First-principles data

With GGA-PBE, we obtain for Al₂NiTi (space group No. 139) (uniaxial [001] strain of +4.5%) a frequency of the lowest Γ-point optical mode (negative values denote imaginary frequencies) of 137.6 1/cm.
Calculations on vacancy-ordered double perovskite cesium hexaiodostannate(IV) with GGA-PBEsol yield a frequency of the lowest Γ-point optical mode (negative values denote imaginary frequencies) of 10.16 1/cm.
With WC, we obtain for TiZrN₂ (space group No. 123) (ε_biax = -2.4% in the (001) plane) a frequency of the lowest Γ-point optical mode (negative values denote imaginary frequencies) of 231.4 1/cm.
Calculations on CdCa₃O₄ (space group No. 65) (uniaxial [100] strain of -1%) with PET-OMAD-S (machine-learned potential) yield a frequency of the lowest Γ-point optical mode (negative values denote imaginary frequencies) of 108.8 1/cm.
With PW91, we obtain for In₂PAs (space group No. 115) (ε_biax = +2% in the (110) plane) a frequency of the lowest Γ-point optical mode (negative values denote imaginary frequencies) of 54.92 1/cm.
With r²SCAN, we obtain for BiCa₃Cl₃ (space group No. 221) a frequency of the lowest Γ-point optical mode (negative values denote imaginary frequencies) of 46.94 1/cm.
With MACE-MPA-0 (machine-learned potential), we obtain for YSc2N3 (space group P-3m1) a frequency of the lowest Γ-point optical mode (negative values denote imaginary frequencies) of 151.2 1/cm.
Calculations on YHF (space group No. 216) (at p = 12 GPa) with GGA-PBE yield a frequency of the lowest Γ-point optical mode (negative values denote imaginary frequencies) of 352.2 1/cm.
With GGA-PBEsol, we obtain for a free-standing 2D crystal of In₂TeSe a frequency of the lowest Γ-point optical mode (negative values denote imaginary frequencies) of 35.85 1/cm.
Calculations on InZnGaO₄ (space group No. 160) with SevenNet-0 (machine-learned potential) yield a frequency of the lowest Γ-point optical mode (negative values denote imaginary frequencies) of 81.70 1/cm.
With PET-OMAD-S+D3(BJ) (machine-learned potential), we obtain for scandium(III) nitride (space group No. 186) (keeping the InN lattice) a frequency of the lowest Γ-point optical mode (negative values denote imaginary frequencies) of 179.1 1/cm.
Calculations on In₅P₃As₂ (space group No. 160) with GGA-PBE yield a frequency of the lowest Γ-point optical mode (negative values denote imaginary frequencies) of 32.93 1/cm.
Calculations on ZnHgK₂As₂ (space group No. 187) with LDA yield a frequency of the lowest Γ-point optical mode (negative values denote imaginary frequencies) of -37.45 1/cm.
Calculations on MoSiC₂ (space group No. 115) with GGA-PBE yield a frequency of the lowest Γ-point optical mode (negative values denote imaginary frequencies) of 202.1 1/cm.
With MACE-MPA-0+D3(BJ) (machine-learned potential), we obtain for GeZr₃O₈ (space group No. 21) (keeping the HfZr₃O₈ lattice) a frequency of the lowest Γ-point optical mode (negative values denote imaginary frequencies) of 101.8 1/cm.
With GGA-PBE, we obtain for Ga₂Pd₂Sr (space group No. 139) a frequency of the lowest Γ-point optical mode (negative values denote imaginary frequencies) of 62.20 1/cm.
With MACE-MPA-0+D3(BJ) (machine-learned potential), we obtain for tetragonal YLiO₂ a frequency of the lowest Γ-point optical mode (negative values denote imaginary frequencies) of 52.15 1/cm.
With PBE+D3(BJ), we obtain for AlGaAs₂ (space group No. 156) a frequency of the lowest Γ-point optical mode (negative values denote imaginary frequencies) of 59.44 1/cm.
Calculations on WHfO₄ (space group No. 65) with MACE-MPA-0 (machine-learned potential) (remark: doubtful: it relaxed to a cell whose proportions differ from the given one's by over 8%) yield a frequency of the lowest Γ-point optical mode (negative values denote imaginary frequencies) of -188.4 1/cm.
With MACE-MPA-0 (machine-learned potential), we obtain for MgZnO2 (space group R3m) (+0.5% biaxial strain in the (0001) plane) a frequency of the lowest Γ-point optical mode (negative values denote imaginary frequencies) of 119.0 1/cm.
Calculations on PdCo₄Pt₅ (space group No. 83) with MACE-MPA-0 (machine-learned potential) yield a frequency of the lowest Γ-point optical mode (negative values denote imaginary frequencies) of 18.06 1/cm.
Calculations on HfNbCN (space group P4/mmm) (+0.5% biaxial strain in the (001) plane) with GGA-PBEsol yield a frequency of the lowest Γ-point optical mode (negative values denote imaginary frequencies) of 173.3 1/cm.
Calculations on epsilon-iron monosilicide with PET-OMat-S (machine-learned potential) yield a frequency of the lowest Γ-point optical mode (negative values denote imaginary frequencies) of 208.4 1/cm.
Calculations on LuInAl2O6 (space group Cm) with MACE-MPA-0+D3(BJ) (machine-learned potential) yield a frequency of the lowest Γ-point optical mode (negative values denote imaginary frequencies) of 66.90 1/cm.
Calculations on SnTiBa₂O₆ (space group No. 225) (at p = 4 GPa) with GGA-PBEsol yield a frequency of the lowest Γ-point optical mode (negative values denote imaginary frequencies) of 128.7 1/cm.
Calculations on Y2ScInN4 (space group Cm) (+2% biaxial strain in the (001) plane) with GGA-PBEsol yield a frequency of the lowest Γ-point optical mode (negative values denote imaginary frequencies) of 89.52 1/cm, an average electronic part of the relative permittivity of 9.631 and a n∞ (orientational average) of 3.103.
Calculations on Ta3VO10 (space group Pm) with PET-MAD-S 1.6 (machine-learned potential) yield a frequency of the lowest Γ-point optical mode (negative values denote imaginary frequencies) of -158.1 1/cm.
With PBE+D3(BJ), we obtain for rock-salt silver monochloride (ε_biax = +0.8% in the (111) plane) a frequency of the lowest Γ-point optical mode (negative values denote imaginary frequencies) of 111.9 1/cm.
Calculations on NbScSr₂O₆ (space group No. 38) with MACE-MPA-0 (machine-learned potential) yield a frequency of the lowest Γ-point optical mode (negative values denote imaginary frequencies) of 53.14 1/cm.
With MACE-MPA-0 (machine-learned potential), we obtain for Al₂In₄As₃Sb₃ (space group No. 5) a frequency of the lowest Γ-point optical mode (negative values denote imaginary frequencies) of 46.53 1/cm.
Calculations on SnSiC₂ (space group No. 115) (keeping the TiSiC₂ lattice) with GGA-PBE yield a frequency of the lowest Γ-point optical mode (negative values denote imaginary frequencies) of 241.2 1/cm.
Calculations on GaAlSb2 (space group R3m) (+2.4% biaxial strain in the (0001) plane) with PET-OMAD-S (machine-learned potential) yield a frequency of the lowest Γ-point optical mode (negative values denote imaginary frequencies) of 51.26 1/cm.